First-principles data

ZnN6 in C2, #5 by r²SCAN => hole mass (harmonic mean over directions) 1.754 m_e
NaLiBe2Sb2 in P-3m1, #164 by WC => hole mass (harmonic mean over directions) 0.299 m_e
BeAgAuSiS4 in I-4, #82 by EV93 => hole mass (harmonic mean over directions) 1.141 m_e
SnPbAuI7 in P1 by SG4 (remark: doubtful) => hole mass (harmonic mean over directions) 0.730 m_e
Na3In3Se2S4 in C2/m, #12 by r²SCAN (remark: doubtful) => hole mass (harmonic mean over directions) 0.674 m_e
ZnAl2SnO6 in R3, #146 by r²SCAN => hole mass (harmonic mean over directions) 2.016 m_e
LiTiPdIn in F-43m, #216 by TASK => hole mass (harmonic mean over directions) 0.874 m_e
ZrP2O6F2 in P-3m1 by TASK (remark: doubtful) => hole mass (harmonic mean over directions) 2.333 m_e
Hf5SnSe12 in F222, #22 by r²SCAN => hole mass (harmonic mean over directions) 0.572 m_e, shear modulus (Hill average) 24.53 GPa, Young's modulus (Hill average) 61.97 GPa, highest zone-centre vibration of the computed cell 241.9 cm⁻¹, Poisson's ratio (Hill average) 0.263, longitudinal speed of sound in a polycrystal 3.332 km/s
GaBiSe in P21/m, #11 by LDA => hole mass (harmonic mean over directions) 0.104 m_e
Ba3Zn3SbAs2H3 in R3, #146 by PBEsol => hole mass (harmonic mean over directions) 1.429 m_e, shear modulus (Hill average) 35.96 GPa, Young's modulus (Hill average) 87.19 GPa, elastic constant C11 119.0 GPa, elastic constant C12 30.46 GPa
Ba2CdO3 in P-3m1, #164 by LDA => hole mass (harmonic mean over directions) 0.932 m_e
KNO3 in R3m, +1% biaxial strain in the (10-10) plane by PBEsol (remark: doubtful) => hole mass (harmonic mean over directions) 3.425 m_e
Sc2Te3 in R-3, #148 by r2SCAN+D3(BJ) => hole mass (harmonic mean over directions) 0.203 m_e
Sr2Pb4Te5S in C2/m, #12 by r2SCAN+rVV10 => hole mass (harmonic mean over directions) 0.220 m_e
TiSiC2 in P-4m2, #115 by SCAN => hole mass (harmonic mean over directions) 1.240 m_e
K2CdTiO4 in I-4, #82 by LDA (remark: doubtful) => hole mass (harmonic mean over directions) 4.750 m_e
AlGeSe in R-3m by HLE16 => hole mass (harmonic mean over directions) 0.219 m_e
SrAg2Se2 in P-3m1, #164 by LDA => hole mass (harmonic mean over directions) 0.189 m_e, shear modulus (Hill average) 19.22 GPa, Young's modulus (Hill average) 52.48 GPa, elastic constant C11 97.69 GPa, elastic constant C12 51.51 GPa
MgY2SiO6 in R-3 by LDA (remark: doubtful) => hole mass (harmonic mean over directions) 1.936 m_e
Al4P2AsSb in R3m by r2SCAN+D3(BJ) => hole mass (harmonic mean over directions) 0.285 m_e
BaInSnH in P3m1, #156 by r²SCAN => hole mass (harmonic mean over directions) 0.076 m_e
YHI2 in P63/mmc, #194 by rVV10+SOC => hole mass (harmonic mean over directions) 1.226 m_e
InBr2I in C2/m, #12 by r²SCAN (remark: doubtful) => hole mass (harmonic mean over directions) 0.679 m_e
Ac4SeS3Te2 in Cm, #8 by PBEsol => hole mass (harmonic mean over directions) 0.467 m_e, shear modulus (Hill average) 21.79 GPa, Young's modulus (Hill average) 57.43 GPa, highest zone-centre vibration of the computed cell 254.7 cm⁻¹, energy of mixing from Ac2S2Te and Ac2Se2Te in the P-3m1 structure 6.024 meV/atom, Poisson's ratio (Hill average) 0.318
Hf3Ge3N8 in R-3m, #166 by mBEEF => hole mass (harmonic mean over directions) 0.697 m_e, energy of mixing from Ge3N4 and Hf3N4 in the Fd-3m structure 173.6 meV/atom
Cd4HgZnS6 in P3m1, #156 by r²SCAN => hole mass (harmonic mean over directions) 0.401 m_e
ordered KSe0.5S0.5 in P63mc, #186 by r²SCAN => hole mass (harmonic mean over directions) 1.077 m_e, highest zone-centre vibration of the computed cell 357.8 cm⁻¹, energy of mixing from KS and KSe in the P63/mmc structure 8.800 meV/atom
KNbSe3 in R-3, #148 by r2SCAN+D3(BJ) (remark: doubtful) => hole mass (harmonic mean over directions) 0.527 m_e
Sb8Te5S7 in Pm by r2SCAN+rVV10 => hole mass (harmonic mean over directions) 0.587 m_e
Ba3MgN2O in P4/mmm by r²SCAN => hole mass (harmonic mean over directions) 0.710 m_e
TaIrSn in F-43m by r²SCAN => hole mass (harmonic mean over directions) 0.682 m_e